Simulation summary

formula  space group  case  functional  outer atoms move out from slab middle (Se) [Å]
SnGeSe2  Pmc2_1  (110) surface, outermost layer Se, subsurface Se and SnGe  r2SCAN+rVV10  0.12